Calculated properties

Within r2SCAN, BaZnAl3(100) surface in #119 (11.2 Å thick) is found to have a DOS near EF (about ±0.2 eV) of 0.471 states/eV per atom. MgAg8Sn2(001) surface in #12 (12.7 Å thick) was studied in PBEsol, where its DOS near EF (about ±0.2 eV) equals 0.345 states/eV per atom. Mg8Ag2In(010) surface in #44 (21.3 Å thick) was studied in PBEsol, where its DOS near EF (about ±0.2 eV) equals 0.385 states/eV per atom. Within r2SCAN+rVV10, Co2NiAl3(110) surface in #123 (8.0 Å thick) is found to have a DOS near EF (about ±0.2 eV) of 0.565 states/eV per atom. Within LDA, double perovskite Sr2IrCuO6 (remark: not the ground state) is found to have a DOS near EF (about ±0.2 eV) of 0.945 states/eV per atom, a spin polarisation in the vicinity of the Fermi level of 8.21 % and a maximum site-projected spin moment of 0.550 μ_B. CoTe2 in C2/m was studied in MS-PBEl, where its DOS near EF (about ±0.2 eV) equals 0.383 states/eV per atom. Y5Ru4Ni in #123 was studied in OFR2, where its DOS near EF (about ±0.2 eV) equals 0.567 states/eV per atom. Within PBEsol, ZrNbCGe(11-20) surface in #164 (8.1 Å thick) is found to have a DOS near EF (about ±0.2 eV) of 0.557 states/eV per atom. Within PBEsol, CaMg5La2(100) surface in #139 (12.4 Å thick) is found to have a DOS near EF (about ±0.2 eV) of 0.970 states/eV per atom. Within LDA, Y2Pd2Cu3 in C2/m is found to have a DOS near EF (about ±0.2 eV) of 0.488 states/eV per atom. Within r2SCAN+SOC, the (100) surface of SrAgZn2In in Imm2 (4.3 Å film) is found to have a DOS near EF (about ±0.2 eV) of 0.638 states/eV per atom. Within PBEsol, VRh2Ga in #139 is found to have a DOS near EF (about ±0.2 eV) of 0.829 states/eV per atom, a Fermi velocity averaged over the Fermi surface of 2.446 10⁵ m/s, a spin polarisation in the vicinity of the Fermi level of 32.84 %, an isotropic shear modulus μ (Hill approximation) of 82.56 GPa, a modulus of elasticity (Hill average) of 222.1 GPa and a second-order elastic constant C11 of 301.7 GPa. Ti6O(100) surface in #65 (8.8 Å thick) was studied in vdW-DF-cx, where its DOS near EF (about ±0.2 eV) equals 1.330 states/eV per atom. NbRhSb(110) surface in #216 (10.9 Å thick) was studied in HSE06, where its DOS near EF (about ±0.2 eV) equals 0.275 states/eV per atom, its spin polarisation in the vicinity of the Fermi level equals 84.78 % and its maximum site-projected spin moment equals 0.573 μ_B. Within LDA, RhZn2Al6(10-10) surface in #189 (12.3 Å thick) is found to have a DOS near EF (about ±0.2 eV) of 0.357 states/eV per atom. Within r2SCAN, Ca2Ni2Ge(100) surface in #15 (8.9 Å thick) (remark: doubtful) is found to have a DOS near EF (about ±0.2 eV) of 0.578 states/eV per atom.